DFT results

r2SCAN+rVV10 gives a parallel bilayer of GaSe sliding from AbbA BccB to AbbA CaaC stacking (at -4% biaxial strain, sites lettered from the bottom, anions in capitals) (remark: not checked against measurements) a lattice constant (fixed at the lone layer's with this strain) of 3.601 Å, a change in the electrostatic potential step (vacuum above minus below) of 30.9 mV, a switchable 2D polarization (half the magnitude of the change in the vertical dipole per area) of 0.137 pC/m, an interlayer binding energy of 15.54 meV/Å², a sliding barrier of 10.94 meV per unit cell and a sliding barrier per area of 0.974 meV/Å².
optB86b-vdW predicts that a bilayer of H-MoSeTe (Te-Mo-Se from the bottom) on H-MoSeTe (Se-Mo-Te from the bottom) sliding from AbA BaB to AbA CbC stacking (anion positions in capital letters, lowest atomic plane first) (remark: not checked against measurements) has a lattice constant (fixed at the lone layer's) of 3.405 Å.
r2SCAN+rVV10 predicts that a bilayer of GaSe-type GaInSe2 (Se-Ga-In-Se from the bottom) on SnSe2 sliding from AbC AccA to AbC BaaB stacking (site order bottom to top, uppercase = anion, coherently strained layers) (remark: not checked against measurements) has a lattice constant of 3.844 Å, a biaxial strain of the SnSe2 layer of 0.74 %, a biaxial strain of the GaSe-type GaInSe2 (Se-Ga-In-Se from the bottom) layer of -0.74 %, a magnitude of the electrostatic potential step across a lone GaSe-type GaInSe2 layer on this lattice of 0.282 V, a change in the electrostatic potential step (vacuum above minus below) of -68.6 mV and a switchable 2D polarization (half the magnitude of the change in the vertical dipole per area) of 0.304 pC/m.
DFT (LDA) predicts that a PtSSe (S-Pt-Se from the bottom) on HfS$_{2}$ bilayer sliding from AbC AbC to AbC BcA stacking (site order bottom to top, uppercase = anion, coherently strained layers) (remark: not checked against measurements) has a lattice constant of 3.580 Å, a change in the electrostatic potential step (vacuum above minus below) of 168.7 mV, a switchable 2D polarization (half the magnitude of the change in the vertical dipole per area) of 0.747 pC/m, a sliding barrier (out of AbC AbC stacking) of 46.36 meV per unit cell, a sliding barrier per area (out of AbC AbC stacking) of 4.176 meV/Å² and a sliding barrier (out of AbC BcA stacking) of 4.57 meV per unit cell.
rev-vdW-DF2 predicts that a bilayer of α-In2Se3-type Ga2Te3 (fourfold side up) on α-In2Se3-type Ga2Te3 (fourfold side down) sliding from AbBcA BaCcB to AbBcA CbAaC stacking (sites lettered from the bottom, anions in capitals) (remark: not checked against measurements; a layer's own planes slip at some shifts, so it may keep its form only by symmetry) has a lattice constant (fixed at the lone layer's) of 4.119 Å.
optB86b-vdW gives the GaSe-type In$_{2}$SSe bilayer (upper layer S-In-In-Se, lower layer Se-In-In-S, from the bottom) sliding from AbbA BccB to AbbA CaaC stacking (anion positions in capital letters, lowest atomic plane first) (remark: not checked against measurements) a lattice constant (fixed at the lone layer's) of 3.945 Å, a change in the electrostatic potential step (vacuum above minus below) of -54.7 mV, a switchable 2D polarization (half the magnitude of the change in the vertical dipole per area) of 0.242 pC/m, a 2D elastic constant C11 of one layer of 56.0 N/m and a 2D elastic constant C12 of one layer of 15.7 N/m.
DFT-PBEsol predicts that monolayer α-In$_{2}$Se$_{3}$-type Al$_{2}$SSe$_{2}$ whose planes run S, Al, Se, Al, Se from the bottom (relaxed from polar initial positions, fourfold metal on the lower side, sixfold on the upper) (remark: not checked against measurements; another form is lower than the polar one) has a lattice constant of 3.669 Å, a thickness between its outer atomic planes of 6.12 Å, a height of the middle anion above the metals' mean of 0.366 Å, an out-of-plane 2D polarization (positive upward) of -15.94 pC/m and an electrostatic potential step (vacuum above minus below) of -1.800 V.
optB86b-vdW predicts that a 3-layer stack of α-In2Se3-type Ga2Se3 (fourfold side up) in AcBbA BaCcB CbAaC stacking (anion positions in capital letters, lowest atomic plane first) (remark: not checked against measurements) has a lattice constant (fixed at the lone layer's) of 3.800 Å.
DFT (LDA) predicts that the PtSSe/SnS$_{2}$ heterobilayer (PtSSe on top, ordered S-Pt-Se from the bottom) under interlayer sliding from AbC AcB to AbC BaC stacking (site order bottom to top, uppercase = anion, coherently strained layers) (remark: not checked against measurements) has a lattice constant of 3.607 Å, a change in the electrostatic potential step (vacuum above minus below) of -298.0 mV, a switchable 2D polarization (half the magnitude of the change in the vertical dipole per area) of 1.319 pC/m, a sliding barrier (out of AbC BaC stacking) of 28.10 meV per unit cell, a sliding barrier per area (out of AbC BaC stacking) of 2.493 meV/Å² and a sliding barrier (out of AbC AcB stacking) of 17.63 meV per unit cell.
r2SCAN+rVV10 predicts that parallel bilayer MoSi$_{2}$N$_{4}$ sliding AbBcBbA BcCaCcB → AbBcBbA CaAbAaC (sites lettered from the bottom, anions in capitals) (P = 4 GPa along the layer normal, ABC notation starting at the bottom, uppercase for anion sites) (remark: not checked against measurements) has a lattice constant (fixed at the lone layer's) of 2.891 Å, a change in the electrostatic potential step (vacuum above minus below) of -478.6 mV, a switchable 2D polarization (half the magnitude of the change in the vertical dipole per area) of 2.119 pC/m, a sliding barrier of 25.76 meV per unit cell, a sliding barrier per area of 3.559 meV/Å² and a peak interlayer shear stress of 1062 MPa.
rev-vdW-DF2 predicts that MoSSe bilayer sliding from AbA BcB to AbA CaC stacking, lower layer S-Mo-Se and upper layer Se-Mo-S from the bottom (-2% in-plane biaxial strain, sites labeled bottom to top, uppercase for anions and lowercase for cations) (remark: not checked against measurements) has a lattice constant (fixed at the lone layer's with this strain) of 3.163 Å, a change in the electrostatic potential step (vacuum above minus below) of 63.1 mV, a switchable 2D polarization (half the magnitude of the change in the vertical dipole per area) of 0.279 pC/m, a 2D elastic constant C11 of one layer of 146.8 N/m and a 2D elastic constant C12 of one layer of 31.5 N/m.